TiHfS4 in P-3m1, +2.4% uniaxial deformation along [0001], cell otherwise fixed | HSE03 | theoretical VBM–CBM gap 0.85 eV
alpha-GaLiO2, -0.5% [0001] uniaxial strain | PET-OMat-S (machine-learned potential) | strain energy 0.164 meV atom⁻¹ | stress along the uniaxial loading direction (positive for tension) -1.104 GPa
TaBiSr2O6 in P4/mmm, pressurized to 12 GPa | r2SCAN+rVV10 | density of states N(E) averaged over approximately EF ± 0.2 eV 0.115 states/eV per atom
InB7N8 in Cmm2, pressurized to 4 GPa | LDA (remark: doubtful) | hole effective mass (harmonic mean over directions) 0.697 m_0